First-principles data

* Pt4SiGe3 (space group No. 6): DFT (PBEsol) volume 15.9 Å³/atom
* Pb2SnTiO6 (space group No. 38), under biaxial strain of +0.5% in the (001) plane: DFT (PBEsol) volume 13.1 Å³/atom